First-principles data

| Formula | Symmetry | System | Theory | Closest chlorine–germanium distance, charge state +1 [Å] | off-centre displacement of the Cl atom at charge +1 [Å] |
|---|---|---|---|---|---|
| alpha-GeTe | R3m, no. 160 | substitutional chlorine on the tellurium site | HSE06 | 2.56 | 0.37 |